First-principles data

Calculations on substitutional Co on the Pd site in B2 MnPd (#221) (1 in 16) with MACE-MPA-0 (machine-learned potential) yield a substitution energy E_sub of 0.9 eV.

Calculations on SnTiNb2S8 (#8) with HSE12 yield a theoretical VBM–CBM gap of 0.0 eV.

Calculations on V substituting for W in TaW2Mo2 (R-3m) (1 in 14) with r2SCAN meta-GGA yield a near-Fermi-level density of states (DOS, window half-width ≈ 0.4 eV) of 0.429 states/eV per atom.

With HSE06 hybrid DFT, we obtain for the (11-20) surface of RuCo2PtAl4 (R-3m) (4.1 Å film) a total magnetic moment per atom of 0.4 μB per atom.

With r2SCAN0, we obtain for Ag3SbSe3 (R-3) a theoretical largest eigenvalue gap in the neighborhood of the Fermi level of 1.718 eV and a theoretical E_LUMO − E_HOMO of 1.718 eV.

Calculations on a neutral I vacancy defect (6-fold site) in Ba4BiI5 (#71) (30-atom cell) with mTASK yield a total spin magnetic moment of the cell of 1.006 Bohr magnetons and a highest spin magnetic moment among all atomic sites of 0.031 Bohr magnetons.

With DFT (PBEsol), we obtain for a neutral Fe vacancy defect in La3Fe2Cu2Si4 (#71) (33-atom cell, from the pure elements) a formation enthalpy of 1.5 eV.

With r2SCAN meta-GGA, we obtain for neutral interstitial Pd in SrPd2Bi2 (#2) (30-atom cell, from the pure elements) a formation enthalpy of 0.0 eV.

With SOGGA, we obtain for a neutral Zn vacancy defect (site 1 of 2) in Mg2HgZn2Se5 (#8) (30-atom cell) (remark: doubtful: the moment doesn't fit the electron count, so bands are partly filled on this k-mesh) a total spin magnetic moment of the cell of 1.555 Bohr magnetons and a highest spin magnetic moment among all atomic sites of 0.192 Bohr magnetons.

With HSE06 hybrid DFT, we obtain for BaSrCdPBi (#36) a theoretical direct gap Eg,dir of 0.565 eV.

With DFT (PBEsol), we obtain for LiCaMgSiN3 (#12) a bulk elastic modulus of 106 GPa.

With DFT (PBEsol), we obtain for AuCuF6 (#14) a minimum distance between any two atoms of 1.942 Å.